compound, space group, case, theory, remark, formation energy [eV]
Ti6CN5, #2, "neutral point defect V_N (site 3 of 3), vs. pure elements, 24 atoms/cell", PET-OMat-S (machine-learned potential), -, 2.74
Ba3SnTi2O9, Cmm2, "neutral Ba vacancy (site 2 of 2), 30-atom cell, from the pure elements", DFT (PBE), doubtful: it includes the strain energy of another functional's geometry, 8.20
ordered Cd0.8Zn0.2S0.4Te0.6, #8, "neutral point defect S_Te (next to 3 Cd and 1 Zn), vs. pure elements, 30 atoms/cell", MACE-MPA-0 (machine-learned potential), -, -0.50
LaYAl2O6, #155, "neutral point defect La_Y, vs. pure elements, 40 atoms/cell", SevenNet-l3i5 (machine-learned potential), -, -0.15
CoNi2Si6, #71, "neutral point defect Co_Ni, vs. pure elements, 36 atoms/cell", SCAN, doubtful: it includes the strain energy of another functional's geometry, -0.34
CuZnO2, #156, "neutral point defect Zn_Cu (site 3 of 3), vs. pure elements, 48 atoms/cell", r²SCAN+D3(BJ), -, -2.08
NaCl-type silver(I) chloride, -, "neutral point defect V_Cl, 32-atom supercell, Ag-rich conditions", DFT (r2SCAN), doubtful: it includes the strain energy of another functional's geometry, 0.59
Ag12Sn3Sb, #25, "neutral point defect Sn_Ag (site 5 of 8), vs. pure elements, 32 atoms/cell", DFT (r2SCAN), -, 0.86
CuPt, #123, "neutral point defect V_Cu (next to 12 Cu), 24-atom supercell, Pt-rich conditions", r²SCAN+rVV10, doubtful: it includes the strain energy of another functional's geometry, 1.30
Ti4IrNi3Si4, Pm, "neutral Ir-on-Ni antisite (site 3 of 3), 24-atom cell, from the pure elements", AM05, doubtful: it includes the strain energy of another functional's geometry, -0.31
Sn3SSe5, #157, "neutral point defect H_i, vs. pure elements, 27 atoms/cell", r²SCAN+D3(BJ), -, 0.58
Zr2Ga, #140, "neutral point defect O_i, 24-atom supercell, Zr-rich conditions", DFT (PBE), doubtful: it includes the strain energy of another functional's geometry, -4.78
niccolite (nickel arsenide), -, "neutral point defect As_Ni, 32-atom supercell, Ni-rich conditions", DFT (r2SCAN), -, 3.09
MnCr2O4, I41md, "neutral Cr vacancy, 28-atom cell, from the pure elements", DFT (PBEsol), -, 3.15
hexagonal sodium bismuthide, #194, "neutral point defect Bi_i, 24-atom supercell, Bi-rich conditions", r²SCAN+D4, doubtful: it includes the strain energy of another functional's geometry, 0.60
K2BaSi4, Ima2, "neutral K vacancy (10-fold site), 28-atom cell, from the pure elements", DFT (PBE), -, 1.10
ordered Mg0.5Hg0.25Zn0.25O, #38, "neutral point defect V_Mg, vs. pure elements, 32 atoms/cell", r²SCAN+rVV10, doubtful: it includes the strain energy of another functional's geometry, 8.23
NbMoN2, #156, "neutral point defect Mo_Nb (site 2 of 2), vs. pure elements, 32 atoms/cell", optB88-vdW, doubtful: it includes the strain energy of another functional's geometry, 1.12
LiMgAs, #216, "neutral point defect Li_Mg, vs. pure elements, 48 atoms/cell", vdW-DF2, doubtful: it includes the strain energy of another functional's geometry, 0.50
MgCd3Zn2S6, #1, "neutral point defect V_Cd (site 3 of 3), vs. pure elements, 24 atoms/cell", DFT (PBE), -, 3.88
Mg5ZnO6, Cm, "neutral O vacancy (site 5 of 6), 36-atom cell, from the pure elements", MACE-MPA-0 (machine-learned potential), -, 6.86
Ti2NbTa2C5, #12, "neutral point defect V_Ti, vs. pure elements, 30 atoms/cell", DFT (PBEsol), doubtful: it includes the strain energy of another functional's geometry, 6.46
Cu2SO4 (cuprous sulfate), #70, "neutral point defect V_O, vs. pure elements, 28 atoms/cell", DFT (LDA), doubtful: it includes the strain energy of another functional's geometry, 2.98
Ge5Si7, Cm, "neutral Ge vacancy (site 5 of 5), 36-atom cell, Si-rich", RPBE, doubtful: it includes the strain energy of another functional's geometry, 2.39